Calculated properties

GGA-PBEsol run on cubic titanium dioxide (TiO2) (Fd-3m, #227) finished: crystal density = 1.833 g/cm³, ⟨d_NN⟩ = 1.804 Å, lattice parameter a = 8.334 Å, Ti-site bond length averaged over the 4 nearest neighbours = 1.804 Å [expt.: TiO2 (rutile, P42/mnm): density 4.24 g/cm³ (specific gravity of mineral)]
MACE-MPA-0 (machine-learned potential) run on cubic LuPdZnAl (F-43m, #216) finished: aggregate compressional wave velocity V_P = 3.713 km/s, transverse acoustic velocity v_T in polycrystalline form = 1.249 km/s, Debye temperature (elastic) = 162.7 K
SevenNet-0 (machine-learned potential) run on tetragonal IrNiCu4Ga4 (P4mm, #99) (remark: doubtful: it relaxed to a cell whose proportions differ from the given one's by over 8%) finished: cell volume per atom = 13.4 A^3/atom
r²SCAN run on hexagonal Pd6GeSi2 (P-62m, #189), +1.5% uniaxial strain along [11-20], other dimensions held finished: average DOS within approximately ±0.2 eV of the Fermi level = 0.226 states/eV per atom, energy difference ΔE with respect to the unstrained lattice = 2.064 meV/atom, tension-positive uniaxial stress = 3.069 GPa